Computed values

gaseous COS⁺, doublet, cation of: carbonyl sulfide by ωB97X-D3(BJ) → Hirshfeld charge on the C atom 0.36 e, Hirshfeld charge on the O atom 0.09 e, Hirshfeld charge on the S atom 0.56 e, Hirshfeld spin population on the C atom 0.03, Hirshfeld spin population on the O atom 0.15, Hirshfeld spin population on the S atom 0.82
initially unpassivated copper (111) surface with hydrogen adsorbed to an areal density of 18.2 atoms/nm², reaction H(g) → H(surface), A = 0.66 nm² per surface cell by r2SCAN+rVV10 (remark: this method missed its lab check) → mean reaction energy (from zero up to this coverage) -2.58 eV
hydroxylated (-111) face of monoclinic-phase HfO<sub>2</sub> bearing 2.3 terminal and 2.3 bridging OH groups per square nanometer, surface O atom (bonded to 3 Hf, and to Hf of the adsorbate; 1.3 Å below the adsorbate-free surface's top heavy atom) beside the adsorbed product of the step O-H* + HfCp(NMe2)3 → O-Hf(NMe2)3* + CpH, coverage = 0.76/nm2 by r2SCAN ΔSCF on r2SCAN+rVV10 geometries (remark: its lab check passed, but had no case like this; the product may have lower forms) → core-level O 1s binding energy (from the vacuum level of the adsorbate-free surface, calibrated to one measured line) 535.13 eV, core-level O 1s binding-energy shift (relative to the substrate's own line) -0.08 eV, initial-state part of the O 1s shift (relative to the substrate's own line) -0.08 eV, final-state (screening) part of the O 1s shift (relative to the substrate's own line) 0.00 eV
amorphous oxide with a metal composition of In:Ga:Zn = 1:1:4, In atom (bonded to 5 O; 2.87 Å from the defect) at an O vacancy holding one H (charge +1; as H on metal; the missing O was bonded to 4 Zn; nearest metals Zn at 2.1 Å, Zn at 2.3 Å, Zn at 2.4 Å, Zn at 2.6 Å and Zn at 3.3 Å) by r2SCAN (remark: not checked against measurements; a learned potential made the glass; includes a lasting rearrangement of the glass; without the cell's charged background, about 0.2 eV higher per unit of positive charge; with the core hole its sign may differ) → initial-state In 1s binding-energy shift (relative to its element's mean in the defect-free film) 0.21 eV, initial-state In 1s binding-energy shift (relative to the same atom without the defect) 0.09 eV
single gas-phase pair of neutral K and Pb atoms, lowest electronic state found, head-on collision, vs. center-of-mass energy by scalar-relativistic PBE0 (remark: not checked against measurements; lacks spin-orbit coupling, which matters here) → distance of closest approach (at 1 eV) 2.353 Å, distance of closest approach (at 3 eV) 2.154 Å, distance of closest approach (at 10 eV) 1.816 Å, distance of closest approach (at 30 eV) 1.500 Å, distance of closest approach (at 100 eV) 1.166 Å
an extra Co atom in amorphous Si3N4, charge +2, Fermi level at mid-gap, mean over cells' lowest sites by DD-PBE0 on r2SCAN geometries (remark: not checked against measurements; a learned potential made the glass; the guest binds to a flaw of the glass in some cells) → solution energy (against a free Co atom) -2.09 eV
Ru (0001), bare, reaction Hf(OiPr)4 → C12H27HfO4* + H* (by C-H scission; Hf(OiPr)4 = tetraisopropoxohafnium) at a full inhibitor layer of aniline (bound by aniline → C6H6N* + ½ H2; 1.9 per nm²), slab cell with a surface area of 1.57 nm² by optB88-vdW//r2SCAN+rVV10 (remark: not checked against measurements; an unconfirmed saddle) → transition-state energy (relative to the separated reactants) -0.96 eV, activation barrier (from the adsorbed state) 1.04 eV, shift of the transition-state energy by the inhibitor (inhibited less uninhibited surface, each at its best site) 1.16 eV
amorphous Ga-Zn-O with Ga:Zn = 1:2, H atom (neighbours Ga at 1.65 Å (which has 3 O), Zn at 1.95 Å (3 O), Zn at 2.25 Å (3 O); nearest O at 2.75 and 2.83 Å) at an O vacancy holding one H (charge 0; as H on metal; the missing O was bonded to 1 Ga and 3 Zn; nearest metals Ga at 1.8 Å, Zn at 2.1 Å, Zn at 2.2 Å, Zn at 3.0 Å and Ga at 3.3 Å) by HSE06 on r2SCAN geometries (remark: a learned potential made the glass; this form is never the stable one in HSE06) → net s spin on the atom (in its PAW sphere) 0.003 electrons
clean α-Al<sub>2</sub>O<sub>3</sub>(0001) slab, surface Al atom (bonded to 3 O, and to N of the adsorbate; 0.5 Å above the adsorbate-free surface's top heavy atom) beside the adsorbed product of the step SiMe3(NMe2) → SiMe3* + NMe2*, coverage = 0.73/nm2 by HSE06 ΔSCF on r2SCAN+rVV10 geometries (remark: its lab check passed, but had no case like this; the product may have lower forms) → core-level Al 2p3/2 binding-energy shift (relative to the substrate's own line) -1.55 eV
CH<sub>3</sub>CHCH* → CH<sub>2</sub>CHCH* + H* step on the Si-terminated PtSi(011) slab (axes b < a < c) by optB88-vdW//rev-vdW-DF2 (remark: not checked against measurements) → reaction energy (each species adsorbed separately) -0.62 eV
ZnO, lanthanum at the zinc position, q = +1, n<sub>def</sub> = 1 × 10²⁰ cm⁻³, no scattering by free carriers by HSE06 (partly with r2SCAN force constants) + T-matrix and Boltzmann transport (remark: the same calculation in r2SCAN missed its lab check on dopants that give free carriers; the defect's scattering is probably a little low) → mean phonon-defect scattering rate from the force-constant change alone (1.5 THz) 16 ns⁻¹, mean phonon-defect scattering rate from the force-constant change alone (2 THz) 88 ns⁻¹, mean phonon-defect scattering rate from the force-constant change alone (3 THz) 57 ns⁻¹, mean phonon-defect scattering rate from the force-constant change alone (4 THz) 39 ns⁻¹
single CuInP<sub>2</sub>S<sub>6</sub>-type layer of CuInP<sub>2</sub>S<sub>6</sub>, at -2% biaxial strain, in a form with the mobile ion in the middle plane, moved towards the other metal, on the polar form's lattice by r2SCAN+rVV10 (remark: not checked against measurements) → energy relative to the polar form 186.01 meV per 10-atom cell
Mo (110), bare, reaction Zr(NMe2)4 → Zr(NMe2)3* + NMe2* (Zr(NMe2)4 = tetrakis(dimethylamido)zirconium), 1.12 nm² surface unit cell, gas-phase pressure of 10 Pa by transition-state theory on r2SCAN+rVV10 (remark: this method missed its lab check on sticking probabilities; a higher saddle may lie on the way; crowded by its periodic images) → log10 of the prefactor of the reaction from the adsorbed state in s⁻¹ (250 °C) 13.3, log10 of the rate constant of the reaction from the adsorbed state in s⁻¹ (250 °C) 8.9
MoCl<sub>5</sub> on 4H-SiC(0001) terminated by one OH group per surface Si atom, non-dissociative adsorption, θ = 1.02 nm⁻² by r2SCAN+rVV10 (remark: the gap nearly closes, so it's sensitive to the cell and method; an idealized termination) → shortest nonbonded distance from adsorbate Cl to surface H 2.71 Å, largest change in Mo-Cl bond length on adsorption 0.061 Å
β-Ga2O3 (C2/m) with Ge on 1.67% of the Ga sites (6.3×10²⁰ cm⁻³), periodic array of neutral dopants, site beside 4 O, at the undoped r2SCAN lattice, site symmetry m, no spin-orbit coupling by r2SCAN (remark: the same calculation in HSE06 missed its lab check; another form is close in energy, and other methods may prefer it) → Fermi level above the valence band edge 3.747 eV, rise of the absorption edge 0.790 eV, optical effective mass of the electrons 0.391 m_e, unscreened plasma energy 1.50 eV
gas-phase ligand exchange between AlCl3 and AlH(CH3)2 to form AlHCl2 and Al(CH3)2Cl by ωB97M-V//ωB97X-D3(BJ) (remark: not checked against measurements) → reaction enthalpy at 298 K -28.1 kJ/mol, Gibbs energy of reaction at 100 °C and 1 bar -30.9 kJ/mol, Gibbs energy of reaction at 200 °C and 1 bar -31.7 kJ/mol, Gibbs energy of reaction at 300 °C and 1 bar -32.4 kJ/mol, Gibbs energy of reaction at 400 °C and 1 bar -33.2 kJ/mol
single gas-phase pair of neutral Li and Pb atoms, lowest-lying state found, measured from the free-atom dissociation limit by scalar-relativistic MP2 (remark: not checked against measurements; lacks spin-orbit coupling, which matters here) → interaction energy (2.2 Å apart) -1.034 eV
Ni<sub>3</sub>SrGe<sub>2</sub> in P6<sub>3</sub>/mmc by LAK (remark: not checked against measurements) → ballistic conductance per area (across the (0001) plane) 0.136 ×10¹⁵ S/m², ballistic conductance per area (across the (10-10) plane) 0.719 ×10¹⁵ S/m², ballistic conductance per area (across the (11-20) plane) 0.700 ×10¹⁵ S/m², ballistic conductance per area (across the (10-11) plane) 0.699 ×10¹⁵ S/m², ballistic conductance per area (mean over all planes) 0.568 ×10¹⁵ S/m²
single gas-phase pair of neutral Mg and Ru atoms, lowest electronic state found, head-on collision, vs. center-of-mass energy by scalar-relativistic MP2 (remark: not checked against measurements; less sure, as one determinant describes the pair poorly) → distance of closest approach (at 1 eV) 1.882 Å, distance of closest approach (at 1000 eV) 0.504 Å
O-site vacancy in the amorphous phase of In<sub>2</sub>O<sub>3</sub>, simulation cell of 180 atoms, sample ID 7 by HISS + transition-state theory with r2SCAN prefactors (remark: a learned potential made the glass; not checked against measurements; the highest saddle's energy is only estimated; corrected for the glass's own relaxation) → log10 of the defect's diffusivity in cm²/s (charge +2, at 100 °C) -22.6, log10 of the defect's diffusivity in cm²/s (charge +2, at 200 °C) -17.9, log10 of the defect's diffusivity in cm²/s (charge +2, at 300 °C) -14.9, log10 of the defect's diffusivity in cm²/s (charge +2, at 400 °C) -12.7
amorphous oxide with a metal composition of In:Ga:Zn = 1:3:2, O atom (bonded to 1 In and 2 Ga; 3.37 Å from the defect) at an O vacancy holding one H (charge -1; as H on metal; the missing O was bonded to 2 In and 1 Ga; nearest metals Ga at 1.8 Å, In at 1.8 Å, In at 2.0 Å, Ga at 3.2 Å and Ga at 3.2 Å) by HSE06 on r2SCAN geometries (remark: such values missed their lab check; a learned potential made the glass; it may ionize in a larger cell; metals trap two of the electrons, and in HSE06 such forms are almost never as stable as charge +1) → quadrupole coupling C_Q of ¹⁷O 4.58 MHz
gas-phase reaction Rh(C5Me5)(CO)2 + H2 → RhH(CO)2 + C5Me5H by PBE0-D3(BJ) (remark: not checked against measurements) → reaction enthalpy at 298 K 177.7 kJ/mol, reaction entropy at 298 K and 1 bar 80 J/(mol K)
the first transition state in the aqueous cleavage of the Si-As bond of SiH2(OH)-AsH2 (a cluster model of arsenic-doped silicon) by F⁻, 3 further explicit waters, etchant at 1 mol/L, associative path; at this point: Si-F forms by ωB97M-V/SMD//B3LYP-D4 → Si-As Wiberg bond order (bond to the leaving group) 0.92, intrinsic atomic orbital charge on the central Si 1.00 e, intrinsic atomic orbital charge on the leaving As -0.14 e, Si-F Wiberg bond order (forming bond) 0.17
gaseous Mn(OH)(CO)3⁺, sextet, cation of: tricarbonyl(hydroxo)manganese by ωB97X-D3(BJ) → Hirshfeld charge on the Mn atom 0.47 e, Hirshfeld charge on the hydroxo ligand -0.21 e, least positive Hirshfeld charge on one carbonyl ligand 0.24 e, most positive Hirshfeld charge on one carbonyl ligand 0.25 e, Hirshfeld spin population on the Mn atom 4.49, Hirshfeld spin population on the hydroxo ligand 0.26
ScAl<sub>3</sub> in Pm-3m, manganese at the aluminum position by optB86b-vdW on r2SCAN geometries (remark: not checked against measurements) → solution energy (against bulk Mn and bulk Al) 0.58 eV
HCO* → CO* + H* on the Al-terminated RuAl(100) surface by r2SCAN+rVV10//rev-vdW-DF2 (remark: not checked against measurements) → reaction energy (each species adsorbed separately) 0.51 eV
gaseous HfCp⁺, singlet, cation of: (cyclopentadienyl)hafnium by B2GP-PLYP-D3(BJ)//ωB97X-D3(BJ) (remark: a ground state's spin is unsure) → electronic energy of the triplet relative to the singlet 0.03 eV
layer of N(CH<sub>3</sub>)<sub>2</sub> adsorbates on the mixed Sc–Si termination of ScSi(010) (axis convention c < a < b), lateral cell area: 1.16 nm² by rev-vdW-DF2 (remark: the program warned about an electronic state) → work function (4.3 per nm²) 3.31 eV, mean Bader charge per adsorbate (4.3 per nm²) -0.66 e, work function (6.0 per nm²) 3.33 eV, mean Bader charge per adsorbate (6.0 per nm²) -0.65 e
bare W(110) versus amorphous SiO2 with 4.1 OH per nm², initial uptake of MoOCl4 after the inhibitor 3-hexyne (100 Pa; a layer with a one-molecule gap in each cell wherever it stays), precursor at 10 Pa by transition-state theory on optB88-vdW//r2SCAN+rVV10 (no better than guessing on published processes) (remark: r2SCAN+rVV10 missed its lab check on sticking probabilities; first steps on ideal surfaces, not a film's selectivity; one patch of a glass that a learned potential made; the slab has a lower form; this approach missed its lab check on selectivity; uptake on W(110) may be too high) → log10 of the uptake rate on W(110) over that on SiO2 (250 °C) 1.1, log10 of the uptake rate on W(110) over that on SiO2 (400 °C) 1.9, log10 of the uptake rate on W(110) over that on SiO2 (550 °C) 2.4
180-degree domain wall lying in (110) in ferroelectric Pca21 Hf<sub>0.5</sub>Zr<sub>0.5</sub>O<sub>2</sub>, a twin that exchanges a and b, by the operation (b,a,-c), cations ordered in planes that alternate along c by r2SCAN+rVV10 → mean bond length of Hf (inside a domain) 2.144 Å, mean bond length of Zr (inside a domain) 2.159 Å, mean bond length of Hf (at the wall) 2.138 Å, mean bond length of Zr (at the wall) 2.177 Å, mean bond length of Zr (at the moving wall's transition state) 2.184 Å, mean bond length of Hf (at the moving wall's transition state) 2.184 Å
gas-phase dissociative ionization e⁻ + Si(NEt2)(OMe)2 → Si(NEt2)(OMe)⁺ + OCH3 + 2 e⁻ by ωB97M-V//ωB97X-D3(BJ) (remark: not checked against measurements) → thermochemical threshold energy at 0 K 10.49 eV
Ga<sub>3</sub>Au<sub>6</sub>Sr<sub>2</sub> in R-3c, crystal structure from r2SCAN by HSE06 + Boltzmann transport with a constant mean free path (remark: not checked against measurements) → transverse orbital magnetoresistance Δρ/ρ (averaged over three axes, with field times mean free path at 100 T nm) 4.8 %, transverse orbital magnetoresistance Δρ/ρ (averaged over three axes, with field times mean free path at 1000 T nm) 95 %, longitudinal orbital magnetoresistance Δρ/ρ (averaged over three axes, with field times mean free path at 100 T nm) 2.6 %, longitudinal orbital magnetoresistance Δρ/ρ (averaged over three axes, with field times mean free path at 1000 T nm) 34 %